DFT results

| Formula | Symmetry | Method | Cell volume per atom [A^3/atom] |
|---|---|---|---|
| C$_{18}$H$_{14}$ClN$_{3}$O$_{3}$ | P$\bar{1}$ | r²SCAN+rVV10 | 9.8 |
| MgCu4Al3 | P4/mmm | r²SCAN | 13.3 |
| Mn$_{2}$Pd$_{3}$Au$_{4}$ | C2/m | r²SCAN | 16.1 |
| Cs$_{2}$HfTe$_{3}$O$_{12}$ | R$\bar{3}$m | r²SCAN | 15.3 |
| NdPaSe$_{4}$ | C2/m | r²SCAN+rVV10 | 31.4 |
| BaYTe2F | P4/mmm | r²SCAN+rVV10 | 31.4 |
| NaSnBrF$_{2}$ | P2$_{1}$/m | r²SCAN | 20.7 |
| Rb3NaZn2F8 | P-3m1 | r²SCAN | 17.3 |